DFT results

vdW-DF-cx gives the (100) surface of BaSrMgAs2 in Cmc21 (9.0 Å film) (remark: doubtful: it includes the strain energy of another functional's geometry) a surface energy of 1.02 J/m². hybrid DFT (HSE06) gives a (100)-oriented YNiSiN surface in P4/nmm (3.6 Å thick film) (remark: doubtful: it includes the strain energy of another functional's geometry) a surface energy of 1.55 J/m². r2SCAN+rVV10 predicts that the (010) surface of Sn5S6 in C2/m (11.2 Å film) has a surface energy of 0.53 J/m². r2SCAN+SOC gives a (110)-oriented BaCaZn surface in C2/m (8.5 Å thick film) (remark: doubtful: it includes the strain energy of another functional's geometry) a surface energy of 0.45 J/m². r2SCAN+rVV10 gives a (010)-oriented LaCoN3 surface in C2/m (8.0 Å thick film) a surface energy of 1.00 J/m². MACE-MPA-0 (machine-learned potential) gives a (110)-oriented Heusler ScCu2Al surface (8.7 Å thick film) a surface energy of 1.42 J/m². r2SCAN+SOC predicts that a (0001)-oriented Sr2PtIn6 surface in P-3m1 (12.6 Å thick film) (remark: doubtful: it includes the strain energy of another functional's geometry) has a surface energy of 0.77 J/m². r2SCAN+SOC gives a (100)-oriented Sr3BiS4 surface in I4/mmm (15.0 Å thick film) (remark: doubtful: it includes the strain energy of another functional's geometry) a surface energy of 0.39 J/m². hybrid DFT (HSE06) gives a (010)-oriented WIrRh surface in P21/m (6.5 Å thick film) (remark: doubtful: it includes the strain energy of another functional's geometry) a surface energy of 2.91 J/m². SevenNet-0 (machine-learned potential) gives a (11-20)-oriented Ti2Ru3Sb2 surface in R3m (4.4 Å thick film) a surface energy of 1.02 J/m². DFT (r2SCAN) gives a (100)-oriented surface of ZrSe2 (zirconium diselenide) in Pca21 (6.7 Å thick film) a surface energy of 0.79 J/m². PET-MAD-S 1.6 (machine-learned potential) predicts that a (100)-oriented AuCu2Zn surface in I4/mmm (7.5 Å thick film) has a surface energy of 1.39 J/m². DFT (r2SCAN) gives a (100)-oriented ScZn2Ga2 surface in I4/mmm (7.8 Å thick film) a surface energy of 1.38 J/m². DFT (r2SCAN) gives a (010)-oriented Ag2AlF5 surface in Immm (14.0 Å thick film) a surface energy of 0.68 J/m². DFT-PBEsol gives a (10-10)-oriented UIrAl surface in P-62m (5.9 Å thick film) a surface energy of 1.99 J/m². DFT-PBEsol predicts that a (11-20)-oriented V4AuAlC2 surface in P-6m2 (4.3 Å thick film) has a surface energy of 2.83 J/m².